Simulation summary

Q: What does r2SCAN+SOC give for a neutral Si vacancy in Ti6Ge2Si [P31m] (54-atom cell, from the pure elements) (remark: doubtful: it includes the strain energy of another functional's geometry)?
A: The E_f is 3.04 eV.

Q: What does r2SCAN give for skutterudite LaPt4Ge12?
A: The electronic density of states near the Fermi level (within about 0.4 eV) is 0.449 states/eV per atom.

Task: estimate the HSE06 result for a (010) film of Ru2Si (roughly 8 Å in thickness, outermost Ru sites occupied by Co).
Answer: net magnetic moment μ 0.58 μB/atom

Q: What does r2SCAN+rVV10 give for neutral S_{Mn} in Mn2SCl2 [C2/m, no. 12] (30 atoms/cell)?
A: The calculated maximum bandgap in the neighbourhood of the Fermi energy is 1.114 eV and the calculated electronic gap between occupied and empty levels is 0.128 eV.

Q: What does r2SCAN give for Ga_{Sn} in Ba3TiSn2O9 [P-3m1, no. 164] (1 of 4 replaced)?
A: The unit-cell edge length a is 5.756 angstrom, the c-axis length is 7.056 angstrom, the average distance from the dopant site to its 6 nearest neighbors is 2.029 angstrom and the change in average atomic volume is -1.325 %.

Q: What does PBEsol give for V5CrPd2 [P-4m2]?
A: The electronic density of states near the Fermi level (within about 0.4 eV) is 1.316 states/eV per atom, the spin polarisation of the electronic states near the Fermi level is -3.42 %, the Voigt–Reuss–Hill shear modulus is 85.10 GPa, the E_VRH is 223.8 GPa, the maximum zone-centre vibrational frequency of the computational cell is 281.0 cm-1 and the maximum local spin moment is 1.154 μB.

Q: What does PBEsol give for Nb2Pt [I4/mcm] (remark: without LO-TO splitting)?
A: The highest Γ-point phonon frequency is 268 cm-1.

Q: What does r2SCAN+D3(BJ) give for NbW3S7Se [P3m1]?
A: The electronic density of states near the Fermi level (within about 0.4 eV) is 0.204 states/eV per atom.

Task: estimate the r2SCAN result for neutral V_{Ni} in Sc4Pd2NiZn [R-3m, no. 166] (32 atoms/cell).
Answer: mean radial displacement of the defect's first coordination shell (positive outward) 0.006 angstrom and largest host-atom relaxation distance 0.033 angstrom

Task: estimate the r2SCAN result for the (100) facet of Cu2In2Sb [C2/m, no. 12] (8.6-Å-thick slab) (remark: doubtful: it includes the strain energy of another functional's geometry).
Answer: γ_surf 0.52 J m⁻²

Task: estimate the PBEsol result for Mo3Zn2N [P4132] (remark: without LO-TO splitting).
Answer: highest Γ-point phonon frequency 598 cm-1

Task: estimate the r2SCAN+rVV10 result for N_{Se} (next to 1 Ga and 3 Ni) in Ni5GaSe8 [I-4m2, no. 119] (1 of 16 replaced).
Answer: electronic density of states near the Fermi level (within about 0.4 eV) 0.575 states/eV per atom